First-principles data

crystal & space group & case & method & remark & result & measured \\
\hline
Hf4CuZnN2 & P-6m2 & - & DFT-PBEsol & - & minimum optical phonon frequency ω_min at the Γ point (imaginary modes negative) 36.89 cm-1 & - \\
Ti6IrPd & I4/mmm & - & rVV10 & - & volume 16.3 A^3/atom & - \\
zinc telluride & R3m & - & DFT (r2SCAN) & - & crystal density 5.609 g/cm3; average nearest-neighbor distance 2.646 Å; lattice parameter a 4.313 Å; cell parameter along the c axis 53.21 Å; average distance from the Te site to its 4 nearest neighbors 2.647 Å & ZnTe (cubic, F-43m): density = 5.51 g/cm³ (298 K) \\
BaSrGa4 & F-43m & - & AM05 & - & computed bandgap energy 0.00 eV & - \\
AgAlSnTeS3 & P1 & - & DFT (r2SCAN) & - & hole eff. mass (directional harmonic avg.) 1.117 mₑ; maximum zone-centre phonon frequency ω_max of the modelled cell 438.7 cm-1; excess enthalpy over a mechanical mixture of I-4 AgAlSnTe4 and I-4 AgAlSnS4 14.05 meV per atom & - \\
ZrTa5 & Cmmm & - & DFT-PBEsol & - & electronic DOS in a window of about ±0.2 eV centered on the Fermi energy 1.487 states/eV per atom; G_VRH 55.66 GPa; Young's modulus (Voigt–Reuss–Hill average) 151.4 GPa; Drude plasma energy ħω_p averaged over directions 6.409 eV; mean ρ0 × λ over crystal directions 5.662 10⁻¹⁶ Ω m²; isotropic Poisson ratio (VRH) 0.360 & - \\
LuRu3B2 & P6/mmm & - & DFT (r2SCAN) & - & enthalpy of formation -0.51 eV atom⁻¹ & - \\
In2CdF4 & I4/mmm & biaxially strained by +3.6% in the (001) plane & rVV10 & - & minimum optical phonon frequency ω_min at the Γ point (imaginary modes negative) 46.67 cm-1 & - \\
Sc3Os3Ge2Si & P-62m & - & DFT (LDA) & doubtful: it includes the strain energy of another functional's geometry & enthalpy of formation -0.80 eV atom⁻¹ & - \\
A15 V3As & Pm-3n & - & hybrid DFT (HSE06) & without LO-TO splitting & highest phonon wavenumber at q = 0 (without LO–TO splitting) 302 cm-1 & - \\
NaLaTe2 & R-3m & - & hybrid DFT (HSE06) & - & computed smallest direct gap 2.854 eV & - \\
RbC2N2I3 & Pmmn & - & HSE03 & - & computed bandgap energy 3.92 eV & - \\
SrIn2I4 & C2/m & - & rVV10 & - & electron effective mass m* 0.36 mₑ & - \\
Ni3In & P63/mmc & uniaxially strained by -0.8% along [1-100] & DFT (r2SCAN) & - & minimum optical phonon frequency ω_min at the Γ point (imaginary modes negative) 85.16 cm-1 & - \\
Ga5N3As2 & R3m & biaxially strained by +2% in the (10-10) plane & DFT (r2SCAN) & - & strain energy Es 8.679 meV per atom; direction-averaged in-plane stress σip (positive for tension) 4.438 GPa & - \\
RhAs & Pnma & - & optB88-vdW & - & electronic DOS in a window of about ±0.4 eV centered on the Fermi energy 0.524 states/eV per atom & - \\
silica & Ibam & (010)-plane biaxial strain: -3.6%, cell clamped out of plane & DFT-PBEsol & - & static relative permittivity 4.8 & unstrained SiO2 (phase not stated): static permittivity = 3.9 \\
SrRhSn & P4/nmm & +3% strain along [110], no Poisson relaxation & DFT-PBEsol & - & minimum optical phonon frequency ω_min at the Γ point (imaginary modes negative) 71.27 cm-1 & - \\
PdAu & C2/m & - & hybrid DFT (HSE06) & - & computed bandgap energy 0.00 eV & - \\
RbCuAg2TeSe & Cm & - & MACE-MPA-0 (machine-learned potential) & - & volume 33.6 A^3/atom & - \\
BiSb3S6 & Cm & - & PET-OMAD-S+D3(BJ) (machine-learned potential) & without LO-TO splitting & highest phonon wavenumber at q = 0 (without LO–TO splitting) 292 cm-1 & - \\
Li2TlAsI6 & R-3 & - & hybrid DFT (HSE06) & - & Debye temperature (elastic) 119.2 K & - \\
MnSc2S2Se2 & P1 & - & BEEF-vdW & - & magnetic moment 0.71 μB per atom & - \\
ordered Cs0.5K0.5H & R3m & - & B3LYP & - & computed smallest direct gap 4.123 eV & - \\